Simulation summary

Task: estimate the r2SCAN+D3(BJ) result for an ultrathin sheet of monoclinic Mo₂WS₄Te₂ (Cm) (1 layer thick).
Answer: cleavage energy E_cl 0.45 J/m²